First-principles data

crystal & space group & case & method & electron affinity [eV] \\
\hline
ordered In$_{0.25}$Ga$_{0.25}$Al$_{0.5}$P & #121 & (100) facet, 5.6 Å slab & HSE12 & 3.88 \\
CsMnBiCl$_{6}$ & #149 & (11$\bar{2}$0) facet, 10.2 Å slab & HISS & 3.26 \\
ordered Cd$_{0.8}$Hg$_{0.2}$Te & #119 & (100) facet, 6.9 Å slab & HSE06 & 3.66 \\
SrAlSiH & P3m1 & (11-20) surface, 8.4 Å film & HSE06 & 3.17 \\